Task: estimate the rVV10 result for AlSiTe<sub>3</sub> (C2/m) (+1.5% biaxial strain in the (001) plane).
Answer: wavenumber of the lowest-lying optical phonon at the Brillouin zone centre (negative if imaginary) 57.93 1/cm